compound	system	method	remark	gallium-71 quadrupolar coupling C_Q [MHz]
amorphous InGaZnO4 of low density (4.75 g/cm³)	Ga atom (bonded to 4 O at 1.80 to 1.89 Å) (the higher in coupling of 2 such), defect-free, quenched sample 8	HSE06 on r²SCAN geometries	such values missed their lab check; a learned potential made the glass	21.9